- O8 Ti1 V1 W2(100) (Imm2, orthorhombic), 10.1 Å thick: AM05 electronic density of states near the Fermi level (within about 0.2 eV) 0.389 states/eV per atom, spin polarization near E$_F$ 9.87 %, highest spin moment of any atom 0.649 Bohr magnetons
- Ni1 Rh1 Ta1 Zn1(100) (I$\bar{4}$m2, tetragonal), 5.8 Å thick: HISS electronic density of states near the Fermi level (within about 0.2 eV) 0.375 states/eV per atom
- C1 Sn1 Y2(11$\bar{2}$0) (P6$_3$/mmc, hexagonal), 9.0 Å thick: EV93 electronic density of states near the Fermi level (within about 0.2 eV) 0.417 states/eV per atom
- Ga1 Ni2 Sc3(110) (P4/mmm, tetragonal), 4.5 Å thick: HSE06 (remark: doubtful) electronic density of states near the Fermi level (within about 0.2 eV) 0.726 states/eV per atom
- MgVN2 (R-3m), (11-20) surface, 4.3 Å film: PBEsol electronic density of states near the Fermi level (within about 0.2 eV) 0.312 states/eV per atom, highest spin moment of any atom 0.000 Bohr magnetons
- Co2 Y2 Zn1(100) (Immm, orthorhombic), 6.1 Å thick: HISS electronic density of states near the Fermi level (within about 0.2 eV) 0.582 states/eV per atom
- Co1 Pd1 Pt2(11$\bar{2}$0) (R$\bar{3}$m, rhombohedral), 5.4 Å thick: HSE12 electronic density of states near the Fermi level (within about 0.2 eV) 0.182 states/eV per atom, spin polarization near E$_F$ -9.75 %, highest spin moment of any atom 2.534 Bohr magnetons
- Fe1 Nb8(001) (Fmmm, orthorhombic), 13.6 Å thick: HSE06 electronic density of states near the Fermi level (within about 0.2 eV) 0.850 states/eV per atom
- Al1 Ga2 Zr6, film with its surfaces parallel to the (10$\bar{1}$0) planes, ≈13-Å-thick layer with the outermost Ga substituted by Si, indices in the ordered crystal's lattice basis: r²SCAN electronic density of states near the Fermi level (within about 0.2 eV) 1.179 states/eV per atom
- C1 Cr1 Mo1 N1(11$\bar{2}$0) (P3m1, trigonal), 7.0 Å thick: r²SCAN electronic density of states near the Fermi level (within about 0.2 eV) 0.585 states/eV per atom
- AgCuAu2Sn2 (Immm), (001) surface, 6.8 Å film: rev-vdW-DF2 (remark: doubtful) electronic density of states near the Fermi level (within about 0.2 eV) 0.608 states/eV per atom
- Pt2 Si2 Zn1(110) (C2/m, monoclinic), 4.1 Å thick: N12 electronic density of states near the Fermi level (within about 0.2 eV) 0.483 states/eV per atom
- Ca4 Mg1(110) (I4/m, tetragonal), 13.6 Å thick: HSE06 electronic density of states near the Fermi level (within about 0.2 eV) 1.060 states/eV per atom
- In3 Mg1 Y4, film with its surfaces parallel to the (100) planes, ~10 Å slab cut parallel to {110} of the cubic parent structure, with Pb occupying the outermost In sites: HSE06 electronic density of states near the Fermi level (within about 0.2 eV) 0.537 states/eV per atom
- B2 Ir2 Tb1 (Fddd, orthorhombic): PBEsol electronic density of states near the Fermi level (within about 0.2 eV) 1.653 states/eV per atom, spin polarization near E$_F$ -76.01 %, highest spin moment of any atom 5.790 Bohr magnetons
- Ba1 P2 Rh1 Ru1(100) (I$\bar{4}$m2, tetragonal), 7.9 Å thick: TASK electronic density of states near the Fermi level (within about 0.2 eV) 0.507 states/eV per atom